Simulation summary

crystal & symmetry & case & functional & result \\
\hline
trigonal CGe$_2$NZr$_4$ & No. 164 & - & r2SCAN & phonon resistivity ρ$_{ph}$ perpendicular to c at T = 300 K 27.82 micro-ohm cm; c-axis electron-phonon resistivity at 300 K 51.02 micro-ohm cm; dimensionless electron–phonon coupling λ$_{el}$-ph 0.687; average distance an electron travels between collisions at 300 K 4.298 nm \\
InGa2AsSb2 & P3m1 & -3% biaxial strain in the (10-10) plane & HISS & E$_{strain}$ 20.04 meV atom⁻¹; avg. in-plane stress (+ = tension) -3.887 GPa \\